[r²SCAN+rVV10] iPrOH adsorbed on amorphous HfO2 with 6.7 OH per nm², molecular adsorbate, areal density 0.84 nm⁻² (remark: one small patch, and a learned potential made the glass): shortest O(adsorbate)-Hf(surface) bond length = 2.39 Å, maximum change in C–O bond length upon adsorption = 0.022 Å, maximum change in O–H bond length upon adsorption = 0.012 Å